{"formula": "(111)-oriented germanium in which every top surface atom carries one H atom", "case": "etch step (*Ge)GeF3 + HF(g) + NH3(g) → *GeH + GeF4(g) + NH3(g) (HF breaking the last Ge-Ge back bond, with NH3 as the proton's relay; once the site has reacted with 2 HF), 1.25 nm² surface cell", "xc": "rev-vdW-DF2//r2SCAN+rVV10", "remark": "not checked against measurements", "co-adsorption energy of both molecules before reaction (negative if bound) [eV]": -1.08}
{"formula": "gas-phase ligand-exchange reaction BBr3 + AlI3 → BBr2I + AlBrI2", "xc": "ωB97X-D3(BJ)", "reaction entropy at 298 K and 1 bar [J/(mol K)]": 19.6, "zero-point contribution to the reaction enthalpy [kJ/mol]": -0.4}